First-principles data

Ge (Fd-3m) doped with 1.56 at.% substitutional Al (6.8×10²⁰ cm⁻³), periodic array of neutral dopants, at the undoped r2SCAN lattice, no spin-orbit coupling, conduction band edge taken at L
functional: DFT (r2SCAN)
remark: the same calculation in HSE06 missed its lab check
absorption-edge blueshift for the pristine host with as many holes and a uniform compensating background: 0.644 eV
optical mass m_opt with the acceptors replaced by host atoms and jellium at the same hole count: 0.288 m0
ħω_p (unscreened, undoped host with jellium background, equal hole density): 1.81 eV

amorphous InGaZnO4, O atom (bonded to 2 In, 1 Ga and 1 Zn; 3.20 Å from the defect) at an O vacancy (charge 0; the missing O was bonded to 1 In, 1 Ga and 2 Zn; nearest metals Ga at 1.8 Å, In at 2.3 Å, Zn at 2.5 Å, Zn at 2.5 Å and Zn at 3.2 Å)
functional: HSE06 on r2SCAN geometries
remark: such values missed their lab check; a learned potential made the glass
¹⁷O quadrupolar coupling constant C_Q: 3.56 MHz

aqueous conversion of [CeCl(H2O)7]²⁺ (dodecahedral, doublet) to [CeCl(H2O)8]²⁺ (capped square antiprismatic, doublet), balanced by liquid water
functional: r2SCAN-D4/SMD//B3LYP-D4 with no outer waters
remark: not checked against measurements; Ce's f orbital was held fixed, which can move it by several kJ/mol
standard Gibbs energy difference (products − reactants) at 25 °C: -2.6 kJ mol⁻¹

adsorbed Mo(HI)N on β-phase Mo2N(001) with a mixed Mo–N termination
functional: rev-vdW-DF2
remark: this method missed its lab check
formation energy relative to Mo(s), HI(g), NH3(g) and H2(g): 0.31 eV

indium gallium oxide (amorphous, 1 In per 1 Ga), Ga atom (bonded to 4 O at 1.84 to 1.89 Å) (the lower in coupling of 2 such), defect-free, quenched sample 4
functional: HSE06 on r2SCAN geometries
remark: such values missed their lab check; a learned potential made the glass
⁷¹Ga quadrupole coupling constant (C_Q): -20.0 MHz

gaseous Zr(O)H2, name: dihydridooxozirconium
functional: ωB97M-V without VV10//ωB97X-D3(BJ)
remark: not checked against measurements
isotropic static electronic polarizability: 7.00 Å3

gaseous GeH(OH), name: hydrido(hydroxo)germanium
functional: ωB97X-D3(BJ)
harmonic wavenumber of normal mode 1 of 6 in order of increasing frequency: 636 cm-1
harmonic wavenumber of normal mode 2 of 6 in order of increasing frequency: 695 cm-1
harmonic wavenumber of normal mode 3 of 6 in order of increasing frequency: 763 cm-1
harmonic wavenumber of normal mode 4 of 6 in order of increasing frequency: 948 cm-1
harmonic wavenumber of normal mode 5 of 6 in order of increasing frequency: 1950 cm-1
harmonic wavenumber of normal mode 6 of 6 in order of increasing frequency: 3882 cm-1

gas-phase dissociation Sc(SiMe3)Cl2⁻ → Sc(SiMe3)Cl⁻ + Cl
functional: ωB97M-V//ωB97X-D3(BJ)
remark: not checked against measurements; a ground state's spin is unsure; spin-contaminated
dissociation energy at 0 K: 5.81 eV

loss of one H atom from adsorbed CHNH2 to the surface, forming CHNH* and H*, on Si-terminated TaSi2(10-12)
functional: optB88-vdW//rev-vdW-DF2
remark: the same calculation in rev-vdW-DF2 missed its lab check; the surface itself rearranges
barrier height from the adsorbed reactant to the transition state: 1.01 eV

an O vacancy near the interface of orthorhombic Hf0.5Zr0.5O2(100) on amorphous SiO2, 0.7 Å into the orthorhombic Hf0.5Zr0.5O2 from interface 1
functional: HISS
remark: one site in one model; shallow levels aren't counted
stable charge q for E_F at the VBM of orthorhombic Hf0.5Zr0.5O2: 2 e
lowest-energy charge state with the Fermi level at the conduction-band minimum of orthorhombic Hf0.5Zr0.5O2: 0.00 e

fragmentation of adsorbed SiF3CH3 into CH3 and SiF3 adspecies on Si-terminated t-MoSi2(112)
functional: optB88-vdW//rev-vdW-DF2
remark: not checked against measurements
reaction energy for separately adsorbed reactants and products: -0.83 eV

acid hydrolysis of the V–O bond in the V2O5 cluster model VO(OH)2-OVO(OH)2 by aqueous H3O⁺, 3 further explicit waters, etchant at 1 mol/L, hydrolysis
functional: PBE0-D3(BJ)/SMD//B3LYP-D4
remark: this method missed its lab check; the change with temperature is unreliable; probably too high, as the hydronium must stay beside the bond; the metal has fewer neighbors than in many solids, so may react far more easily than its film; the metal may hold too few waters; ωB97M-V's barriers on metals are below measured ones; forms with a further bridge, which can be much lower, were left out
log10 of the Eyring rate constant per bond (s⁻¹) at 80 °C and 1 M etchant: 0.4
log10 of the Eyring rate constant per bond (s⁻¹) at 160 °C and 1 M etchant: 0.7

monoclinic hafnia in P21/c, No. 14, La_Hf, charge +1, spin 1, about C1 symmetry, nucleus: Hf with 7 O at 2.00 to 2.31 Å, 2.11 Å from the atom with the most spin
functional: PBEsol on HSE06 geometries
remark: a lower, rearranged state exists
integrated spin magnetization in the atom's Voronoi volume: -0.009 electrons

SiTa2V3 in P63/mmc, No. 194, r2SCAN structure
functional: HSE06 + Boltzmann transport with a constant mean free path
remark: the same calculation in r2SCAN missed its lab check
low-field ordinary Hall constant at 295 K for a field applied along the a direction (positive if hole-like): 4.39 ×10⁻¹⁰ m³/C
ordinary weak-field Hall coefficient at 295 K with the field along the c axis (negative for electron-like carriers): -4.78 ×10⁻¹⁰ m³/C
ordinary R_H at 295 K (low-field limit, directional average, negative if electron-like): 1.33 ×10⁻¹⁰ m³/C

amorphous In-Ga-Zn oxide (In:Ga:Zn = 1:4:1), Ga atom (with a share of the trapped electrons; neighbours O at 1.86, 1.88 and 1.90 Å; nearest metal Ga at 2.52 Å; 1.61 Å from the defect) at an O vacancy (charge 0; the missing O was bonded to 3 Ga; nearest metals Ga at 1.6 Å, Ga at 1.7 Å, Ga at 2.4 Å, Ga at 2.8 Å and Ga at 3.2 Å)
functional: DFT (r2SCAN)
remark: a learned potential made the glass
defect-induced increase in the s-electron population of the atom's sphere: 0.06

germanium (Ge) in Fd-3m, No. 227, glide on (111) with slip vector 1/2[1-10], in the shuffle set, with 2×10²⁰ free electrons per cm³
functional: DFT (r2SCAN)
remark: not checked against measurements
unstable stacking fault energy γ_usf with relaxation only normal to the slip plane: 1442 mJ/m²
position of the unstable stacking fault as a fraction of the slip vector (normal relaxation only): 0.5
theoretical shear strength from the maximum slope of the γ-surface slip path, with relaxation only perpendicular to the slip plane: 12.21 GPa